{"compound": "Ti2AlC", "space_group": "P63/mmc", "system": "Mg on Al's site", "method": "r2SCAN meta-GGA", "magnetic moment of Mg [μB]": 0, "relaxation volume [Å³]": 5.1, "shortest Mg-Ti distance [Å]": 2.92, "shortest Mg-Al distance [Å]": 3.06}